DFT results

| compound | case | method | remark | result |
|---|---|---|---|---|
| Cl at the Σ3 (112)[1-10] symmetric tilt grain boundary in fcc Cu | one solute atom per 0.63 nm² | r2SCAN | only its sign was checked against measurements | effect of solute on work of separation, per solute atom, Rice-Wang (positive = cohesion-enhancing, negative = embrittling), ground-state solute site on either fracture surface -3.46 eV; solute-induced change in work of separation, with the solute at its most stable site on either fracture surface -0.89 J m-2 |
| H at the Rh(111)/N-terminated wurtzite AlN(000-1) coincidence interface | solute coverage 1 atom per 0.75 nm², 4:3 coincidence cell, 30° rotation, AlN strained -0.1% and -0.1% | r2SCAN | this method missed its lab check; an idealized interface, with no sites tried inside the AlN | ΔW_sep per solute atom (Rice-Wang), solute on the Rh fracture surface, negative for embrittlement -0.77 eV; solute-induced change in work of separation, with the solute on the Rh side after fracture -0.16 J m-2 |
| Al at the coincidence interface of Mo(110) with Ru(0001) | one solute atom per 1.05 nm², matched at 15:16 surface cells, rotated by 24.7°, Ru strained by 3% and 0.9% | PBEsol | the same calculation in r2SCAN missed its lab check; an idealized interface, with no sites tried inside the Ru | ΔW_sep per solute atom (Rice-Wang), solute on the Mo fracture surface, negative for embrittlement -0.58 eV |
| Cl segregant at the N-terminated Mo(110)/WC-type TaN(0001) coincidence interface | solute coverage 1 atom per 1.05 nm², 15:14 coincidence cell, 0.4° rotation, TaN strained 1.4% and -0.7% | r2SCAN | this method missed its lab check; an idealized interface, with no sites tried inside the TaN; the fracture surfaces are metastable; the host has moments that may be an artifact | ΔW_sep per solute atom (Rice-Wang), solute on the Mo fracture surface, negative for embrittlement -5.20 eV; solute-induced change in work of separation, with the solute on the Mo side after fracture -0.79 J m-2 |
| O in hcp Ru at the symmetric tilt grain boundary with boundary plane (10-12) and rotation axis [1-210] | one segregated atom for every 0.69 nm² of boundary | RPBE | only its sign in r2SCAN was checked against measurements | effect of solute on work of separation, per solute atom, Rice-Wang (positive = cohesion-enhancing, negative = embrittling), without solute rearrangement to other surface sites -3.36 eV |
| S substituting for Co at the coincidence interface of Si-terminated CoSi2(111) with Ti(0001) | 0.86 nm² of interface per solute atom, supercell with 7:12 surface cells, rotation angle 10.9°, in-plane strains in Ti of -2.2% and -2.2% | r2SCAN | this method missed its lab check; an idealized interface, with no sites tried inside the Ti; the partner has distorted; the fracture surfaces are metastable; a lower, rearranged form isn't counted; the host has moments that may be an artifact; the interface was relaxed in a higher electronic state; the conductor would break within itself first | ΔW_sep per solute atom (Rice-Wang), solute on the CoSi2 fracture surface, negative for embrittlement -2.28 eV; segregation-induced change in W_sep per unit area (solute staying on the CoSi2 fracture surface) -0.43 J m-2 |
| interstitial O at the coincidence interface of B20 CoSi(001) with TiN(001) | one solute atom per 0.77 nm², matched at 4:9 surface cells, rotated by 0°, TiN strained by -2.4% and -2.4% | RPBE | the same calculation in r2SCAN missed its lab check; an idealized interface, with no sites tried inside the TiN; the interface was relaxed in a higher electronic state; the host has moments that may be an artifact | ΔW_sep per solute atom (Rice-Wang), solute on the TiN fracture surface, negative for embrittlement -1.15 eV |
| interstitial H at the (211) twin boundary in θ-CuAl2 | one segregated atom for every 0.74 nm² of boundary | RPBE | not checked against measurements | effect of solute on work of separation, per solute atom, Rice-Wang (positive = cohesion-enhancing, negative = embrittling), ground-state solute site on either fracture surface -0.50 eV |
| Mo at the Rh(111)/α-quartz SiO2(0001) coincidence interface with O-terminated SiO2 | solute coverage 1 atom per 0.81 nm², 13:4 coincidence cell, 13.9° rotation, SiO2 strained -1.5% and -1.5% | PBEsol | the same calculation in r2SCAN missed its lab check; an idealized interface, with no sites tried inside the SiO2; the fracture surfaces are metastable; the bare oxygen-rich face may have a lower form | ΔW_sep per solute atom (Rice-Wang), solute on the Rh fracture surface, negative for embrittlement 0.88 eV |
| N at the Mo(110)/Ti(0001) coincidence interface | 1.05 nm² of interface per solute atom, supercell with 15:14 surface cells, rotation angle 0.4°, in-plane strains in Ti of 1.4% and -0.6% | RPBE | the same calculation in r2SCAN missed its lab check; an idealized interface, with no sites tried inside the Ti; the partner has distorted; the host has moments that may be an artifact | ΔW_sep per solute atom (Rice-Wang), solute on the Ti fracture surface, negative for embrittlement -0.02 eV |
| interstitial F at the Si-terminated CoSi2(111)/N-terminated WC-type TaN(0001) coincidence interface | solute coverage 1 atom per 0.86 nm², 7:12 coincidence cell, 10.9° rotation, TaN strained -2.2% and -2.2% | PBEsol | the same calculation in r2SCAN missed its lab check; an idealized interface, with no sites tried inside the TaN; a lower structure may exist; the clean interface may be only metastable; the fracture surfaces are metastable; the conductor would break within itself first | ΔW_sep per solute atom (Rice-Wang), solute on the CoSi2 fracture surface, negative for embrittlement -1.42 eV |
| interstitial C at the metastable form of the coincidence interface of IrAl(110) with O-terminated α-quartz SiO2(0001) | solute coverage 1 atom per 1.27 nm², 10:6 coincidence cell, 0° rotation, SiO2 strained 1.4% and -0.6% | PBEsol | the same calculation in r2SCAN missed its lab check; an idealized interface, with no sites tried inside the SiO2; the partner has distorted; the clean interface may be only metastable; the conductor would break within itself first; the fracture surfaces are metastable; the bare oxygen-rich face may have a lower form | ΔW_sep per solute atom (Rice-Wang), solute on the IrAl fracture surface, negative for embrittlement 0.03 eV |
| interstitial B at the Σ5 (310)[001] symmetric tilt grain boundary in CsCl-type NiAl | one solute atom per 0.78 nm² | RPBE | not checked against measurements | effect of solute on work of separation, per solute atom, Rice-Wang (positive = cohesion-enhancing, negative = embrittling), ground-state solute site on either fracture surface 0.29 eV |
| Si segregant at the Ta-terminated Cu(111)/WC-type TaN(0001) coincidence interface | solute coverage 1 atom per 0.66 nm², 4:3 coincidence cell, 30° rotation, TaN strained -0.6% and -0.6% | RPBE | the same calculation in r2SCAN missed its lab check; an idealized interface, with no sites tried inside the TaN; the conductor would break within itself first | ΔW_sep per solute atom (Rice-Wang), solute on the TaN fracture surface, negative for embrittlement -0.03 eV |
| Ni solute at the Σ5(310)[001] STGB in fcc Rh | one segregated atom for every 0.91 nm² of boundary | RPBE | only its sign in r2SCAN was checked against measurements | effect of solute on work of separation, per solute atom, Rice-Wang (positive = cohesion-enhancing, negative = embrittling), without solute rearrangement to other surface sites 0.12 eV |
| interstitial B at the coincidence interface of B20 CoSi(001) with O-terminated α-quartz SiO2(0001) | one solute atom per 1.54 nm², matched at 8:7 surface cells, rotated by 0°, SiO2 strained by 2.9% and 1.8% | r2SCAN | this method missed its lab check; an idealized interface, with no sites tried inside the SiO2; the partner has distorted; the host has moments that may be an artifact; the interface was relaxed in a higher electronic state; the conductor would break within itself first; the fracture surfaces are metastable; the bare oxygen-rich face may have a lower form | ΔW_sep per solute atom (Rice-Wang), solute on the CoSi fracture surface, negative for embrittlement 0.10 eV; segregation-induced change in W_sep per unit area (solute staying on the CoSi fracture surface) 0.01 J m-2 |
| Al at the Σ19 (116)[1-10] symmetric tilt grain boundary in bcc Mo | one solute atom per 0.61 nm² | r2SCAN | only its sign was checked against measurements | effect of solute on work of separation, per solute atom, Rice-Wang (positive = cohesion-enhancing, negative = embrittling), ground-state solute site on either fracture surface -0.58 eV; solute-induced change in work of separation, with the solute at its most stable site on either fracture surface -0.15 J m-2 |
| As on the Si site at the Si-terminated CoSi2(111)/Si-terminated 3C-SiC(111) coincidence interface | solute coverage 1 atom per 1.10 nm², 9:13 coincidence cell, 13.9° rotation, SiC strained 1.5% and 1.5% | RPBE | the same calculation in r2SCAN missed its lab check; an idealized interface, with no sites tried inside the SiC | ΔW_sep per solute atom (Rice-Wang), solute on the CoSi2 fracture surface, negative for embrittlement -0.80 eV |
| S at the coincidence interface of Rh(111) with bcc Ta(110) | one solute atom per 0.75 nm², matched at 6:5 surface cells, rotated by 19.5°, Ta strained by -0.4% and -2.4% | r2SCAN | this method missed its lab check; an idealized interface, with no sites tried inside the Ta; the host has moments that may be an artifact; the conductor would break within itself first | ΔW_sep per solute atom (Rice-Wang), solute on the Rh fracture surface, negative for embrittlement -2.51 eV; solute-induced change in work of separation, with the solute on the Rh side after fracture -0.54 J m-2 |
| Mn_Si at the (110) twin boundary of MnP-type NiSi | one segregated atom for every 0.68 nm² of boundary | r2SCAN | not checked against measurements; the fracture surfaces are metastable | effect of solute on work of separation, per solute atom, Rice-Wang (positive = cohesion-enhancing, negative = embrittling), without solute rearrangement to other surface sites 0.23 eV; areal change in separation energy caused by the solute, with no solute rearrangement to other sites on the fracture surface 0.05 J m-2; ΔE_seg,surf vs substitutional site in bulk NiSi, as-cleaved solute position, negative if bound -0.48 eV |
| Cl-for-W substitution at the (211) twin boundary in C11b WSi2 | one segregated atom for every 0.85 nm² of boundary | r2SCAN | not checked against measurements | effect of solute on work of separation, per solute atom, Rice-Wang (positive = cohesion-enhancing, negative = embrittling), ground-state solute site on either fracture surface -5.17 eV; solute-induced change in work of separation, with the solute at its most stable site on either fracture surface -0.97 J m-2; surface segregation energy from a substitutional site in bulk WSi2, solute at its most stable site on either fracture surface (negative if bound) -7.52 eV |
| B at the Ir(111)/bcc Ta(110) coincidence interface | 0.77 nm² of interface per solute atom, supercell with 6:5 surface cells, rotation angle 19.5°, in-plane strains in Ta of 0.8% and -1.3% | PBEsol | the same calculation in r2SCAN missed its lab check; an idealized interface, with no sites tried inside the Ta; the conductor would break within itself first | ΔW_sep per solute atom (Rice-Wang), solute on the Ta fracture surface, negative for embrittlement -0.24 eV |
| C at the coincidence interface of Rh(111) with Ti-terminated TiN(111) | one solute atom per 1.00 nm², matched at 16:13 surface cells, rotated by 13.9°, TiN strained by -0.4% and -0.4% | RPBE | the same calculation in r2SCAN missed its lab check; an idealized interface, with no sites tried inside the TiN; the conductor would break within itself first | ΔW_sep per solute atom (Rice-Wang), solute on the Rh fracture surface, negative for embrittlement 0.04 eV |
| Co substituting for Al at the Σ3 (111)[1-10] symmetric tilt grain boundary in RuAl with the CsCl structure | one segregated atom for every 0.62 nm² of boundary | PBEsol | not checked against measurements; the fracture surfaces are metastable | effect of solute on work of separation, per solute atom, Rice-Wang (positive = cohesion-enhancing, negative = embrittling), ground-state solute site on either fracture surface -0.18 eV |